formula, system, method, remark, result
amorphous InGaZnO4, "In atom (neighbours O at 2.05, 2.10, 2.11, 2.25, 2.33 and 2.64 Å; nearest metal Zn at 3.12 Å; 3.57 Å from the defect) at interstitial H (charge 0; as H on metal; nearest metals Zn at 1.7 Å, Zn at 2.7 Å, Zn at 2.8 Å, Ga at 2.9 Å and Zn at 3.0 Å)", LAK on r2SCAN geometries, a learned potential made the glass; this form is never the stable one in HSE06, l = 0 component of the spin population in the atom's PAW augmentation sphere -0.001 electrons; α minus β p-electron population in the atom's PAW sphere -0.001 electrons; d spin density integrated over the atom's PAW sphere 0.000 electrons
amorphous gallium-zinc oxide (2:1 Ga:Zn), "O atom (neighbours Ga at 1.90 Å (which has 4 O), Ga at 1.91 Å (3 O), Ga at 1.94 Å (4 O); 2.68 Å from the defect) at an O vacancy holding one H (charge 0; as H on metal; the missing O was bonded to 2 Ga and 1 Zn; nearest metals Zn at 1.9 Å, Ga at 2.0 Å, Ga at 2.5 Å, Ga at 2.7 Å and Ga at 3.2 Å)", r2SCAN, a learned potential made the glass; this form is never the stable one in HSE06, l = 0 component of the spin population in the atom's PAW augmentation sphere 0.008 electrons; α minus β p-electron population in the atom's PAW sphere 0.069 electrons
amorphous Ga-Zn oxide (Ga:Zn = 1:1), "Ga atom (neighbours O at 1.86, 1.88 and 1.94 Å; nearest metal Zn at 2.77 Å; 3.88 Å from the defect) with the most spin in its sphere at an O vacancy holding one H (charge 0; as H on metal; the missing O was bonded to 1 Ga and 3 Zn; nearest metals Zn at 2.0 Å, Zn at 2.0 Å, Ga at 2.0 Å, Zn at 2.1 Å and Zn at 3.6 Å)", r2SCAN, a learned potential made the glass; this form is never the stable one in HSE06, l = 0 component of the spin population in the atom's PAW augmentation sphere 0.100 electrons; α minus β p-electron population in the atom's PAW sphere 0.090 electrons; d spin density integrated over the atom's PAW sphere 0.015 electrons
amorphous In-Ga-Zn oxide (In:Ga:Zn = 1:1:4), "In atom (neighbours O at 2.12, 2.15, 2.18 and 2.22 Å; nearest metal Zn at 3.06 Å; 1.7 Å from the defect) with the most spin in its sphere at an O vacancy (charge +1; the missing O was bonded to 2 In and 2 Zn; nearest metals In at 1.7 Å, Zn at 2.0 Å, Zn at 2.3 Å, Ga at 3.0 Å and In at 3.1 Å)", r2SCAN, a learned potential made the glass; this form is never the stable one in HSE06, l = 0 component of the spin population in the atom's PAW augmentation sphere 0.076 electrons; α minus β p-electron population in the atom's PAW sphere 0.066 electrons; d spin density integrated over the atom's PAW sphere 0.009 electrons
amorphous In-Ga-Zn oxide (In:Ga:Zn = 1:2:1), "O atom (neighbours Ga at 1.80 Å (which has 3 O), In at 2.15 Å (5 O), In at 2.25 Å (6 O); 2.72 Å from the defect) at an O vacancy holding one H (charge 0; as H on metal; the missing O was bonded to 1 In, 1 Ga and 1 Zn; nearest metals In at 2.0 Å, Zn at 2.1 Å, Ga at 2.5 Å, Ga at 3.2 Å and Zn at 3.5 Å)", r2SCAN, a learned potential made the glass; this form is never the stable one in HSE06, l = 0 component of the spin population in the atom's PAW augmentation sphere 0.005 electrons; α minus β p-electron population in the atom's PAW sphere 0.078 electrons
non-crystalline In–Ga–Zn oxide with [In]:[Ga]:[Zn] = 2:3:1, "In atom (neighbours O at 2.10, 2.12, 2.13, 2.25 and 2.27 Å; nearest metal Ga at 3.09 Å; 4.74 Å from the defect) at an O vacancy (charge +1; the missing O was bonded to 1 In, 1 Ga and 1 Zn; nearest metals In at 1.9 Å, Zn at 2.3 Å, Ga at 2.6 Å, In at 3.0 Å and In at 3.2 Å)", HSE06 on r2SCAN geometries, a learned potential made the glass; this form is never the stable one in HSE06, l = 0 component of the spin population in the atom's PAW augmentation sphere 0.003 electrons; α minus β p-electron population in the atom's PAW sphere 0.001 electrons; d spin density integrated over the atom's PAW sphere 0.000 electrons